Simulation summary

* Cd$_{3}$MgS$_{3}$Se$_{2}$Zn (P1), ordered, space group P1, 45% unlike pairs: SevenNet-0 (machine-learned potential) total energy minus that of the Cm configuration in which 37% of pairs are unlike -10.36 meV/atom